DFT results

compound & space group & functional & result \\
\hline
triclinic CuAl$_3$Se$_5$ & P1 & r2SCAN & electron mass (at 21° from the normal to the ac plane) 0.20 m_e; electron mass (at 6° from a) 0.21 m_e; electron mass (at 21° from the normal to the ab plane) 0.23 m_e \\
YWN3 & C2/m & r2SCAN & electron mass (along b) 0.23 m_e; electron mass (along c) 0.59 m_e \\
monoclinic MgZn$_2$Se$_3$ & Cc & r2SCAN & electron mass (at 13° from the normal to the ab plane) 0.16 m_e; electron mass (at 13° from a) 0.17 m_e; electron mass (along b) 0.17 m_e \\
trigonal KNaZn$_2$P$_2$ & P$\bar{3}$m1 & r2SCAN & electron mass (in the ab plane) 0.32 m_e; electron mass (along c) 0.71 m_e \\
Y4N2Te2S & C2/m & r2SCAN & electron mass (along b) 0.24 m_e; electron mass (at 8° from a) 4.6 m_e; electron mass (at 8° from the normal to the ab plane) 16 m_e \\
rhombohedral Ra$_2$MgB$_6$O$_{12}$ & R$\bar{3}$ & r2SCAN & electron mass (in the ab plane) 0.54 m_e; electron mass (along c) 0.37 m_e \\
triclinic C$_{21}$H$_{14}$N$_2$OS & P$\bar{1}$ & r2SCAN+rVV10 & electron mass (at 3° from a) 4.5 m_e; electron mass (at 9° from the normal to the ab plane) 8.4 m_e \\
K5HCl4 & Immm & r2SCAN+rVV10 & electron mass (along a) 0.56 m_e; electron mass (along b) 0.56 m_e; electron mass (along c) 1.6 m_e \\
PtC10N2H10Cl4 & C2/m & r2SCAN+rVV10 & electron mass (at 8° from c) 1.9 m_e; electron mass (along b) 5.6 m_e; electron mass (at 8° from the normal to the bc plane) 6.0 m_e \\
orthorhombic perovskite KCdF$_3$ & - & r2SCAN & electron mass (along a) 0.50 m_e; electron mass (along b) 0.50 m_e; electron mass (along c) 0.50 m_e \\
orthorhombic CsDyCdTe$_3$ & Cmcm & r2SCAN+rVV10 & electron mass (along a) 0.23 m_e; electron mass (along c) 1.3 m_e; electron mass (along b) 2.7 m_e \\
CaCr3(P2O7)2 & P21/c & r2SCAN+U & electron mass (along c) 7.0 m_e \\